Simulation summary

| Formula | Symmetry | Method | Remark | Calculated band gap [eV] |
|---|---|---|---|---|
| Cs₂RbP | Fm3̄m, #225 | r2SCAN+D3(BJ) | - | 1.17 |
| In₂Ga₃As₄Sb | Imm2, #44 | r2SCAN | doubtful: the gap is so narrow that the bands may be crossed or inverted | 0.03 |